A metal with a share of the trapped electrons at interstitial H (charge -1; with two electrons trapped on metals) in amorphous InGaZnO4 with a low mass density of 5.24 g cm⁻³ was studied in r2SCAN ΔSCF (remark: not checked against measurements; a learned potential made the glass; some sites may ionize in a larger cell; most sites include a lasting rearrangement of the glass; most sites are probably less stable than at charge +1), where its 1σ spread of the Zn 2p core-level binding-energy shift over 5 sites where that atom is Zn equals 0.33 eV.